When the gas-phase dissociative ionization e⁻ + WCp(CO)2 → W(CO)2⁺ + Cp + 2 e⁻ is calculated with PBE0-D3(BJ)//ωB97X-D3(BJ) (remark: not checked against measurements; a ground state's spin is unsure), the thermodynamic energy threshold E_thr at 0 K is 12.20 eV.

When dissociative electron attachment to gas-phase GeCl2(PH3) giving GeCl(PH3)⁻ (a weakly bound complex of fragments) + Cl is calculated with PBE0-D3(BJ)//ωB97X-D3(BJ) (remark: not checked against measurements; a ground state's spin is unsure), the thermodynamic energy threshold E_thr at 0 K is 3.02 eV.

When Si3H8 adsorbed on amorphous SiO2 with 4.1 OH per nm² (1.45 nm² cell) is calculated with HSE06-D3(BJ)//r²SCAN+rVV10 (remark: not checked against measurements; one patch of a glass that a learned potential made; the slab has a lower form), the molecular E_ads, negative for exothermic adsorption is -0.85 eV.

When the aqueous [Ru(C2H2N3)(H2O)5]⁺ ion (octahedral, singlet, ligand bound by 1 ring N; ligand, in any protonation state: 1,2,4-triazole) is calculated with ωB97M-V/SMD//B3LYP-D4 with no outer waters, the Ru IAO atomic charge is 0.88 e, the intrinsic atomic orbital charge on the 1,2,4-triazole ligand is -0.62 e, the mean IAO fragment charge per aquo ligand is 0.15 e and the max q_IAO(H) is 0.434 e.

When HF on unpassivated hexagonal La2O3(0001) (coverage 0.83 per nm², reacted: split into F (on La) and H (on O), 1 F-H bond opened) is calculated with r²SCAN+rVV10, the nonlocal correlation contribution to the adsorption energy (dispersion) is -0.08 eV.

When wurtzite Al0.75Sc0.25N doped with 16.7% La on the cation sites ((0001) film, εxx = εyy = -3%, single SQS cell (Al28Sc12La8N48), lowest unconstrained switching pathway found, 48 f.u. switched) is calculated with r²SCAN+rVV10 (remark: not checked against measurements; the path passes a structure below both polar states; the saddle is unconfirmed), the ferroelectric switching barrier is 17.8 meV per formula unit.

When the planar fault with fault vector ≈ [0.35 -0.38 0.46] obtained by relaxing the 1/2[1 -1 1](2 3 1) APB in CsCl-type NiAl is calculated with DFT-r2SCAN (remark: it slid to another displacement vector as it relaxed), the radius of the largest empty sphere, measured to the nearest nucleus is 1.77 Å.

We ran rev-vdW-DF2 on CH3CH(C)NCHCNC(CH2)CH2/Ni(111) and found that its shortest C-Ni distance (adsorbate C, surface Ni) is 1.83 Å, its shortest N-Ni distance (adsorbate N, surface Ni) is 1.91 Å, its max. C-C bond length (adsorbate) is 1.53 Å and its maximum C–N bond distance in the adsorbate is 1.49 Å.